DFT results

Calculations on an O atom (in CO; bonded to C) of the adsorbed product of the step CoCp(CO)2 → Co(C5H5)(CO)* + CO* on bare Al(111) surface (coverage 0.91 per nm²) with r²SCAN+rVV10 (remark: the product may have lower forms) yield a bond length O-C of 1.15 Å and a height above the adsorbate-free surface's top heavy atom of 3.2 Å.